DFT results

interstitial oxygen at the asymmetric 35.4° Σ27 grain boundary (1 -4 1)/(-11 -4 5) in face-centred cubic iridium (site ranked 40 of 123 from the most stable by a learned potential, 1.06 solute atoms per nm²) was studied in r2SCAN (remark: not checked against measurements; the solute changed the boundary's structure), where its segregation energy relative to the most stable bulk Ir site (negative = bound) equals -1.15 eV.